## Ca$_{3}$AsSb (Pm$\bar{3}$m)
PBEsol results
cell length a: 5.424 angstrom
ρ$_{calc}$: 3.298 g cm⁻³
mean nearest-neighbour (NN) spacing: 2.937 angstrom

## Sn$_{2}$Si$_{6}$C$_{7}$Ge (P3m1), +2.4% (0001) biaxial strain
PBE results
ε$_{zz}$ (z normal to the (0001) plane): -1.006 %

## TiPbPBr, sheet, fixed ZrPbPBr cell
PBE results
magnetic moment: 0.11 μB per atom

## InSbNi$_{2}$O$_{6}$ (R3), -3% (0001) biaxial strain
PET-OMat-S+D3(BJ) (machine-learned potential) results
cell volume per atom: 10.9 Å³/atom

## WMo2C3 (P-6m2), at 3 GPa
LDA results
average DOS within approximately ±0.2 eV of the Fermi level: 0.191 states/eV per atom

## CuHV$_{2}$O$_{6}$ (R3)
PBEsol results
ρ$_{calc}$: 4.805 g cm⁻³
mean nearest-neighbour (NN) spacing: 1.679 angstrom
cell length a: 4.718 angstrom
c-axis lattice parameter: 14.12 angstrom
average distance from the Cu site to its 6 nearest neighbors: 2.083 angstrom

## SiTa (I$\bar{4}$m2)
PBE results
average DOS within approximately ±0.2 eV of the Fermi level: 0.501 states/eV per atom
mean carrier speed at the Fermi energy: 6.443 10⁵ m/s

## MoSSe, sheet, -0.75% uniaxial strain in its plane, at right angles to a shortest lattice vector
r²SCAN+rVV10 results
remark: doubtful
conduction band minimum below the vacuum level: 4.36 eV

## Zr$_{6}$MnTe$_{2}$ (P$\bar{6}$2m), +3% (10$\bar{1}$0) biaxial strain
PBE results
c-axis lattice parameter: 3.747 angstrom
ρ$_{calc}$: 7.154 g cm⁻³
mean nearest-neighbour (NN) spacing: 2.847 angstrom
min. Zr–1NN distance: 2.643 angstrom
maximum first-shell Zr–neighbour separation r$_{max}$: 3.747 angstrom
ε$_{zz}$ (z normal to the (10$\bar{1}$0) plane): -2.614 %

## MnCoPd$_{3}$Cu$_{3}$ (P$\bar{4}$m2)
SevenNet-l3i5 (machine-learned potential) results
cell volume per atom: 13.5 Å³/atom

## Pd5BiSn (R3m)
LDA results
average DOS within approximately ±0.2 eV of the Fermi level: 0.514 states/eV per atom

## Ba$_{2}$ZrSnO$_{6}$ (P4/mmm)
vdW-DF-cx results
electron effective mass: 0.39 mₑ